r2SCAN-D4/SMD//B3LYP-D4 gives the aqueous cleavage of the Ge-Si bond of Ge(OH)2F-SiH3 (a cluster model of SiGe) by F⁻ (3 further explicit waters, etchant at 1 mol/L, associative path) (remark: this method missed its lab check; the change with temperature is unreliable; B3LYP-D4 and ωB97M-V disagree, so the saddle may be misplaced; ωB97M-V's barriers for Ge and SiGe are far above those from measured etch rates) a log₁₀(k<sub>TST</sub>/s⁻¹) per bond (80 °C, [etchant] = 1 M) of -10.3.

r2SCAN-D4/SMD//B3LYP-D4 gives the aqueous cleavage of the Si-Ge bond of SiH2(GeH3)-GeH3 (a cluster model of SiGe) by NH2O⁻ (3 further explicit waters, etchant at 1 mol/L, associative path) (remark: this method missed its lab check; the change with temperature is unreliable; ωB97M-V's barriers for Ge and SiGe are far above those from measured etch rates) a log₁₀(k<sub>TST</sub>/s⁻¹) per bond (80 °C, [etchant] = 1 M) of 3.1.

DLPNO-CCSD(T)/CBS//B3LYP-D4 plus ωB97M-V/SMD solvation gives OH⁻-mediated Si–N bond breaking in the Si(OH)<sub>3</sub>-NH<sub>2</sub> cluster model of silicon nitride in water (extra explicit waters: 3, etchant: 1 M, mechanism: associative) (remark: this method missed its lab check; the change with temperature is unreliable; ωB97M-V's Si-N barriers are far below those from measured etch rates) a log₁₀(k<sub>TST</sub>/s⁻¹) per bond (80 °C, [etchant] = 1 M) of 4.7.

LC-ωPBE-D3(BJ)/SMD//B3LYP-D4 gives the Y-O bond-breaking step in the wet etch of Y(OH)<sub>2</sub>(H<sub>2</sub>O)-OSi(OH)<sub>3</sub> (cluster model of Y silicate) by aqueous H<sub>2</sub>O<sub>2</sub> (O-O bond retained) (plus 3 explicit H2O, etchant conc. 1 M, route beginning with attachment of the incoming group to the metal) (remark: this method missed its lab check; the change with temperature is unreliable; the metal has fewer neighbors than in many solids, so may react far more easily than its film; the metal may hold too few waters; ωB97M-V's barriers on metals are below measured ones; forms with a further bridge, which can be much lower, were left out) a log₁₀(k<sub>TST</sub>/s⁻¹) per bond (80 °C, [etchant] = 1 M) of 5.2.

PBE0-D3(BJ)/SMD//B3LYP-D4 predicts that Si–C bond cleavage in the SiC or SiCO cluster model Si(CH<sub>2</sub>SiH<sub>3</sub>)(OH)<sub>2</sub>-CH<sub>2</sub>SiH<sub>3</sub> by F⁻ in aqueous solution (extra explicit waters: 3, etchant: 1 M, mechanism: associative) (remark: this method missed its lab check; the change with temperature is unreliable) has a log₁₀(k<sub>TST</sub>/s⁻¹) per bond (80 °C, [etchant] = 1 M) of -10.0.

LC-ωPBE-D3(BJ)/SMD//B3LYP-D4 predicts that the aqueous cleavage of the Ge-Si bond of GeH2(SiH3)-SiH3 (a cluster model of SiGe) by HCl (3 further explicit waters, etchant at 1 mol/L, its parts already together, direct path with no adduct) (remark: this method missed its lab check; the change with temperature is unreliable; ωB97M-V's barriers for Ge and SiGe are far above those from measured etch rates) has a base-10 logarithm of the per-bond Eyring rate in s⁻¹ at 80 °C and a pre-associated etchant concentration of 1 mol L⁻¹ of -11.7.

LC-ωPBE-D3(BJ)/SMD//B3LYP-D4 gives the aqueous cleavage of the B-O bond of B(OH)2-OSi(OH)3 (a cluster model of borosilicate glass) by NH2OH (by its O) (extra explicit waters: 3, etchant: 1 M, mechanism: associative) (remark: this method missed its lab check; the change with temperature is unreliable) a log₁₀(k<sub>TST</sub>/s⁻¹) per bond (80 °C, [etchant] = 1 M) of 3.4.

ωB97M-V/C-PCM//B3LYP-D4 gives Si–O scission in SiH<sub>3</sub>-OH by H<sub>3</sub>PO<sub>4</sub>(aq) (extra explicit waters: 3, etchant: 1 M, mechanism: associative) (remark: this method missed its lab check; the change with temperature is unreliable) a log₁₀(k<sub>TST</sub>/s⁻¹) per bond (80 °C, [etchant] = 1 M) of 1.9 and a log₁₀(k<sub>TST</sub>/s⁻¹) per bond (160 °C, [etchant] = 1 M) of 2.3.

LC-ωPBE-D3(BJ)/SMD//B3LYP-D4 predicts that the aqueous cleavage of the Si-O bond of SiF3-OSi(OH)2F (a cluster model of SiO2) by HF (3 further explicit waters, etchant at 1 mol/L, associative path) (remark: this method missed its lab check; the change with temperature is unreliable) has a log₁₀(k<sub>TST</sub>/s⁻¹) per bond (80 °C, [etchant] = 1 M) of 7.7.

r2SCAN-D4/SMD//B3LYP-D4 gives HCl-mediated In–N bond scission in the InN model cluster In(OH)F(H<sub>2</sub>O)-NHIn(OH)<sub>2</sub>(H<sub>2</sub>O) in water (extra explicit H2O: 3, etchant: 1 mol/L, preassociated, pathway: metal binds incoming ligand first) (remark: this method missed its lab check; the change with temperature is unreliable; the metal has fewer neighbors than in many solids, so may react far more easily than its film; the metal may hold too few waters; ωB97M-V's barriers on metals are below measured ones; forms with a further bridge, which can be much lower, were left out) a base-10 logarithm of the per-bond Eyring rate in s⁻¹ at 80 °C and a pre-associated etchant concentration of 1 mol L⁻¹ of 2.6.

r2SCAN-D4/SMD//B3LYP-D4 predicts that the Si-O bond-breaking reaction between H2O and Si(OH)<sub>3</sub>-OH in liquid water (pure water, 3 explicit water molecules added, via the associative pathway) (remark: this method missed its lab check; the change with temperature is unreliable) has a per-bond log10 TST rate (rate in s⁻¹) in water alone at T = 80 °C of -0.5 and a per-bond log10 TST rate (rate in s⁻¹) in water alone at T = 160 °C of 0.2.

LC-ωPBE-D3(BJ)/SMD//B3LYP-D4 gives the SiH(SiH<sub>3</sub>)<sub>2</sub>–Cl + HF reaction in water (Si–Cl cleavage, cluster model of Si following a halogen etch) (extra explicit waters: 3, etchant: 1 M, mechanism: associative) (remark: this method missed its lab check; the change with temperature is unreliable) a log₁₀(k<sub>TST</sub>/s⁻¹) per bond (80 °C, [etchant] = 1 M) of 6.4.

r2SCAN-D4/SMD//B3LYP-D4 predicts that Si-Sn bond breaking by F⁻(aq) in SiGeSn modeled as a SiH<sub>2</sub>(OH)-SnH<sub>3</sub> cluster (microsolvated by 3 additional H2O, c(etchant) = 1 mol/L, direct path without an adduct) (remark: this method missed its lab check; the change with temperature is unreliable; a lower path may exist) has a log₁₀(k<sub>TST</sub>/s⁻¹) per bond (80 °C, [etchant] = 1 M) of 4.9.

r2SCAN-D4/SMD//B3LYP-D4 predicts that HF-mediated Si–O bond scission in the SiO<sub>2</sub> model cluster Si(OSiH<sub>3</sub>)<sub>3</sub>-OSiH<sub>3</sub> in water (extra explicit waters: 3, etchant: 1 M, mechanism: associative) (remark: this method missed its lab check; the change with temperature is unreliable) has a log₁₀(k<sub>TST</sub>/s⁻¹) per bond (80 °C, [etchant] = 1 M) of 2.1.

r2SCAN-D4/SMD//B3LYP-D4 predicts that the aqueous cleavage of the Ge-S bond of Ge(OH)3-SGeH3 (a cluster model of sulfur-passivated germanium) by HF with H3O⁺ (3 extra explicit H2O, [preassociated etchant] = 1 M, associative mechanism) (remark: this method missed its lab check; the change with temperature is unreliable) has a base-10 logarithm of the per-bond Eyring rate in s⁻¹ at 80 °C and a pre-associated etchant concentration of 1 mol L⁻¹ of 2.8.

PBE0-D3(BJ)/SMD//B3LYP-D4 gives the splitting of the silicon model compound SiH(OH)<sub>2</sub>-SiH<sub>3</sub> at the Si-Si bond by HF in water (extra explicit waters: 3, etchant: 1 M, mechanism: associative) (remark: this method missed its lab check; the change with temperature is unreliable) a log₁₀(k<sub>TST</sub>/s⁻¹) per bond (80 °C, [etchant] = 1 M) of 1.2.